Calculated properties

- La3Y3Al2C2 (Fmmm): PET-OMat-S (machine-learned potential) E_f -0.31 eV/atom
- YHfPtPd (F-43m): MACE-MPA-0 (machine-learned potential) E_f -0.88 eV/atom
- MgBePb2As4 (I-4): SevenNet-l3i5 (machine-learned potential) E_f -0.09 eV/atom
- CsCdBiBr6 (P312): r²SCAN E_f -1.32 eV/atom
- Sn2Ge5C (Cmm2): r²SCAN E_f 0.36 eV/atom
- Pt4ZrS5Se5 (P3m1): MS-PBEl (remark: doubtful: it includes the strain energy of another functional's geometry) E_f -0.53 eV/atom
- CdSb2S4 (C2/m): PBEsol+D3(BJ) (remark: doubtful: it includes the strain energy of another functional's geometry) E_f -0.45 eV/atom
- Rb2ZnGeTe4 (I-42m): PET-OMAD-S (machine-learned potential) E_f -0.56 eV/atom
- ordered Ca0.5Sr0.5F (R-3m): LDA E_f -3.23 eV/atom
- CuInSe2 (P-4m2): r²SCAN E_f -0.56 eV/atom; vs expt.: CuInSe2 (I-42d): formation enthalpy = -200 kJ/mol
- Na2LiSb (P63/mmc): mBEEF E_f -0.58 eV/atom
- Ag6InSb (P-6m2): r²SCAN E_f 0.01 eV/atom
- CdSn2I6 (C2/m): HSE06 (remark: doubtful: it includes the strain energy of another functional's geometry) E_f -0.66 eV/atom
- AgInSe2O8 (C2/m): MS2 (remark: doubtful: it includes the strain energy of another functional's geometry) E_f -0.86 eV/atom
- B5N2P2As (Imm2): LDA (remark: doubtful: it includes the strain energy of another functional's geometry) E_f -0.34 eV/atom
- ordered Cd0.75Hg0.25S0.5Se0.5 (R3m): r²SCAN E_f -0.64 eV/atom